- non-crystalline In–Ga–Zn oxide with [In]:[Ga]:[Zn] = 2:3:1, O atom (bonded to 2 Ga and 1 Zn at 1.81 to 1.96 Å), sample 7, generated by quenching, no defect introduced: HSE06 on r²SCAN geometries (remark: such values missed their lab check; a learned potential made the glass) oxygen-17 quadrupolar coupling C_Q 4.38 MHz